Crystal & Functional & Remark & d(Mo_ads–Si_surf), shortest [Å] & Shortest Mo_ads–Mo_surf distance [Å] & d(Br_ads–Si_surf), shortest [Å] & d(O_ads–Si_surf), shortest [Å] & max. Mo-Br bond length (adsorbate) [Å] & Mo–O bond length in the adsorbate [Å] \\
\hline
MoOBr$_{4}$ on tetragonal MoSi$_{2}$(112) with Si termination & rev-vdW-DF2 & the surface itself rearranges; some starts fell apart, so it may be short-lived & 2.53 & 3.32 & 2.35 & 1.66 & 2.75 & 1.94 \\